First-principles data

transition-state theory on optB88-vdW//r2SCAN+rVV10 gives the reaction [C6H6N]H* + Ru(EtCp)2 → [C6H6N]Ru(EtCp)* + EtCpH (Ru(EtCp)2 = bis(ethylcyclopentadienyl)ruthenium) at a full inhibitor layer of aniline (bound by aniline → aniline*; 0.9 per nm²) on amorphous Al2O3 surface with 7.2 F atoms per nm² (1.11 nm² cell, gas at 10 Pa) (remark: not checked against measurements; an unconfirmed saddle; one patch of a glass that a learned potential made; the separated products may be too high; the slab has a lower form; with estimated vibrations) a log10(r_net / s⁻¹) per site at 150 °C, competing reactions neglected of -13.5, a log10(r_net / s⁻¹) per site at 250 °C, competing reactions neglected of -10.2 and a log10(r_net / s⁻¹) per site at 350 °C, competing reactions neglected of -8.3.
transition-state theory on rev-vdW-DF2//r2SCAN+rVV10 gives the reaction [C2H3O2]* + HfCp2Me2 → Me* + [C2H3O2]Hf(C5H5)2Me* (HfCp2Me2 = bis(cyclopentadienyl)dimethylhafnium) at a full inhibitor layer of acetic acid (bound by AcOH → C2H3O2* + ½ H2; 6.7 per nm²), less one molecule per cell, on clean copper (111) surface (1.48 nm² cell, gas at 10 Pa) (remark: not checked against measurements; from a constrained structure, not a true saddle; the product can fall back, so it assumes a further step that takes 1 s; with estimated vibrations) a log10(r_net / s⁻¹) per site at 150 °C, competing reactions neglected of -6.2, a log10(r_net / s⁻¹) per site at 250 °C, competing reactions neglected of -5.4 and a log10(r_net / s⁻¹) per site at 350 °C, competing reactions neglected of -5.4.
transition-state theory on r2SCAN+rVV10 gives the reaction Mo(NMe2)4 → Mo(NMe2)3* + NMe2* (Mo(NMe2)4 = tetrakis(dimethylamido)molybdenum) at a full inhibitor layer of butanethiol (bound by BuSH → C4H9S* + ½ H2; 6.1 per nm²) on clean tungsten (110) surface (1.48 nm² cell, gas at 10 Pa) (remark: not checked against measurements; a surface atom is drawn up, over an unknown barrier; from a constrained structure, not a true saddle; the final products' energy is unknown; with estimated vibrations) a log10(r_net / s⁻¹) per site at 150 °C, competing reactions neglected of -106.4, a log10(r_net / s⁻¹) per site at 250 °C, competing reactions neglected of -87.3 and a log10(r_net / s⁻¹) per site at 350 °C, competing reactions neglected of -74.2.
transition-state theory on r2SCAN+rVV10 gives the reaction O-H* + MoOCl4 → O-MoOCl3* + HCl on aminated monoclinic HfO2(001) with 3.8 × 10¹⁴ cm⁻² bridging NH2 and 3.8 × 10¹⁴ cm⁻² bridging OH (1.06 nm² cell, gas at 10 Pa) (remark: this method missed its lab check on sticking probabilities; a higher saddle may lie on the way; an unconfirmed saddle; from a constrained structure, not a true saddle; the slab has a lower form; with estimated vibrations) a log10(r_net / s⁻¹) per site at 150 °C, competing reactions neglected of 4.2, a log10(r_net / s⁻¹) per site at 250 °C, competing reactions neglected of 4.1, a log10(r_net / s⁻¹) per site at 350 °C, competing reactions neglected of 4.1 and a log10(r_net / s⁻¹) per site at 450 °C, competing reactions neglected of 3.9.
transition-state theory on rev-vdW-DF2//r2SCAN+rVV10 predicts that the reaction [C4H9S]* + TiBr4 → Br* + [C4H9S]TiBr3 at a full inhibitor layer of butanethiol (bound by BuSH → C4H9S* + ½ H2; 5.7 per nm²) on clean ruthenium (0001) surface (1.57 nm² cell, gas at 10 Pa) (remark: not checked against measurements; from a constrained structure, not a true saddle; the top may be a constrained point on the way into the layer; with estimated vibrations) has a log10(r_net / s⁻¹) per site at 250 °C, competing reactions neglected of -26.6, a log10(r_net / s⁻¹) per site at 400 °C, competing reactions neglected of -20.7 and a log10(r_net / s⁻¹) per site at 550 °C, competing reactions neglected of -17.0.
transition-state theory on HSE06-D3(BJ)//r2SCAN+rVV10 predicts that the reaction Mo(NMe2)3* + H2 → MoH(NMe2)2* + HNMe2 on a-TiO2 (4.1 OH/nm²) after the reaction O-H* + Mo(NMe2)4 → O-Mo(NMe2)3* + HNMe2 (1.46 nm² cell, gas at 10 Pa) (remark: not checked against measurements; a lower path may exist; its electronic state is in doubt; one patch of a glass that a learned potential made; the precursor's own reaction is doubtful; the product can fall back, so it assumes a further step that takes 1 s) has a log10(r_net / s⁻¹) per site at 150 °C, competing reactions neglected of -10.0, a log10(r_net / s⁻¹) per site at 250 °C, competing reactions neglected of -6.9, a log10(r_net / s⁻¹) per site at 350 °C, competing reactions neglected of -4.8 and a log10(r_net / s⁻¹) per site at 450 °C, competing reactions neglected of -3.3.
transition-state theory on optB88-vdW//r2SCAN+rVV10 predicts that the reaction AlCl3 → AlCl* + Cl* + Cl* (in which further bonds part too) on bare Mo(110) (1.12 nm² cell, gas at 10 Pa) (remark: r2SCAN+rVV10 missed its lab check on sticking probabilities; other bonds change too; the saddle may be that of another motion; with estimated vibrations) has a log10(r_net / s⁻¹) per site at 150 °C, competing reactions neglected of 4.3, a log10(r_net / s⁻¹) per site at 250 °C, competing reactions neglected of 4.3, a log10(r_net / s⁻¹) per site at 350 °C, competing reactions neglected of 4.3 and a log10(r_net / s⁻¹) per site at 450 °C, competing reactions neglected of 4.2.
transition-state theory on rev-vdW-DF2//r2SCAN+rVV10 predicts that the reaction [C2H5S]* + Ru(tmm)(CO)3 → [C2H5S]Ru(tmm)(CO)2* + CO (Ru(tmm)(CO)3 = tricarbonyl(trimethylenemethane)ruthenium) at a full inhibitor layer of diethyl sulfide (bound by Et2S → C2H5S* + C2H5*; 2.2 per nm²), less one molecule per cell, on clean TiN (100) facet (1.78 nm² cell, gas at 10 Pa) (remark: not checked against measurements; a spectator ligand has slipped on or left its metal; an unconfirmed saddle; the separated products may be too high; the top may be a constrained point on the way into the layer; with estimated vibrations) has a log10(r_net / s⁻¹) per site at 150 °C, competing reactions neglected of -10.3, a log10(r_net / s⁻¹) per site at 250 °C, competing reactions neglected of -8.8 and a log10(r_net / s⁻¹) per site at 350 °C, competing reactions neglected of -7.8.
transition-state theory on r2SCAN+rVV10 predicts that the reaction Si-H* + Hf(MeCp)2Me(OMe) → Si-OMe* + HfH(MeCp)2Me (Hf(MeCp)2Me(OMe) = methoxo(methyl)bis(methylcyclopentadienyl)hafnium) on α-cristobalite SiO2(101) slab with 4.9 Si-H terminations per nm² of surface (1.63 nm² cell, gas at 10 Pa) (remark: this method missed its lab check on sticking probabilities; a lower path may exist) has a log10(r_net / s⁻¹) per site at 150 °C, competing reactions neglected of -11.3, a log10(r_net / s⁻¹) per site at 250 °C, competing reactions neglected of -10.0, a log10(r_net / s⁻¹) per site at 350 °C, competing reactions neglected of -9.1 and a log10(r_net / s⁻¹) per site at 450 °C, competing reactions neglected of -8.4.
transition-state theory on rev-vdW-DF2//r2SCAN+rVV10 predicts that the reaction Mo(PhEt)2 → C16H19Mo* + H* (by C-H scission; Mo(PhEt)2 = bis(ethylbenzene)molybdenum) on clean cobalt (0001) surface (1.47 nm² cell, gas at 10 Pa) (remark: this method missed its lab check on sticking probabilities; a higher saddle may lie on the way; a lower path may exist; a structure isn't fully relaxed; the adsorbed molecule has a nearly broken bond; with estimated vibrations) has a log10(r_net / s⁻¹) per site at 150 °C, competing reactions neglected of 4.2, a log10(r_net / s⁻¹) per site at 250 °C, competing reactions neglected of 4.1, a log10(r_net / s⁻¹) per site at 350 °C, competing reactions neglected of 4.1 and a log10(r_net / s⁻¹) per site at 450 °C, competing reactions neglected of 4.0.
transition-state theory on ωB97M-V//r2SCAN+rVV10 predicts that the reaction O-[C3H9Si]* + Ru(EtCp)2 → O-Ru(EtCp)* + [C3H9Si]EtCp (Ru(EtCp)2 = bis(ethylcyclopentadienyl)ruthenium) at a full inhibitor layer of (dimethylamino)trimethylsilane (bound by SiMe3(NMe2) + H* → SiC3H9* + C2H7N; 3.3 per nm²) on Si0.5Ge0.5(100) surface in which each Si–Ge dimer has OH on Si and H on Ge, with the OH alternating between the two sides of the row (1.22 nm² cell, gas at 10 Pa) (remark: not checked against measurements; from a constrained structure, not a true saddle; one random arrangement of the alloy; the final products' energy is unknown; with estimated vibrations) has a log10(r_net / s⁻¹) per site at 150 °C, competing reactions neglected of -76.7, a log10(r_net / s⁻¹) per site at 250 °C, competing reactions neglected of -62.2 and a log10(r_net / s⁻¹) per site at 350 °C, competing reactions neglected of -52.3.